DFT results

The ligand transfer F* + Hacac → acac* + HF, which hands acac to a top Ga atom (originally bonded to 3 N and 3 F) on 3/4-ML F-covered GaN(0001) (ML = one F per top Ga) (1.40 nm^2 surface supercell) was studied in ωB97M-V//r2SCAN+rVV10 (remark: r2SCAN+rVV10 missed its lab check on barriers; a higher saddle may lie on the way; a more strongly bound state lies off this path; other bonds change too; the barrier may be largely the molecule's release from another site; the polar slab has an unscreened field), where its overall activation barrier including product desorption (maximum energy increase from any state to a subsequent one) equals 1.26 eV.
Within LAK with a full core hole on r2SCAN geometries, an O atom (neighbours Ga at 1.85 Å (which has 4 O), Ga at 1.88 Å (5 O), Zn at 1.95 Å (4 O)) in amorphous Ga-Zn mixed oxide with a molar Ga-to-Zn ratio of 1:1 (defect-free, melt-quenched sample 1, broadened by 1 eV, energy scale aligned to the experimental peak of ZnO) (remark: such values missed their lab check; a learned potential made the glass) is found to have a photon energy at which the O K-edge absorption cross section first reaches 0.25 Mb of 532.77 eV, a center of gravity of the O K-edge absorption from 528 to 548 eV of 538.99 eV, an O K-edge XANES peak energy (peak 1 of 3) of 534.5 eV, a photon energy of O K-edge absorption peak 2 of 3 of 537.6 eV and an energy of the 3rd of 3 absorption maxima at the oxygen K edge of 540.1 eV.
P on Ge's site next to Sb on Ge's site in diamond-cubic Ge (Fd-3m) (net spin 1 μB at charge +1 and 0 μB at charge 0) was studied in HISS (remark: one charge is never the lowest (negative U); it has rearranged away from the named sites; the pair isn't bound at some charges; this method missed its lab check), where its E(+/0) - E_VBM equals 0.54 eV and its E_CBM - E(+/0) equals 0.53 eV.
Within r2SCAN molecular dynamics, one impact of a neutral 50 eV Ar atom on Mo(110), with half a layer of O in threefold hollows (2×1) (incident along the normal, aimed at a point 0.1 Å from the middle of the widest gap between the top atoms, on a line that passes 1.57 Å from Mo 0.1 Å below the top and 1.60 Å from Mo 0.1 Å below the top, slab at 0 K, depths below the host's highest atom, negative above it) (remark: one trajectory, not a mean) is found to have a potential energy change at 0.8 fs of -0.04 eV, a potential energy change at 5 fs of 0.00 eV, a potential energy change at 9.2 fs of 0.41 eV, a potential energy change at 13.4 fs of 1.93 eV, a potential energy change at 17.8 fs of 6.77 eV and a potential energy change at 22.5 fs of 18.13 eV.